Ag2BeSnTe4 (I-42m) by r2SCAN+rVV10 => highest mode slope 17.3 cm-1/GPa, highest mode Gruneisen parameter 1.85, least Gruneisen parameter of modes from 50 cm-1 -0.5, bulk modulus 49 GPa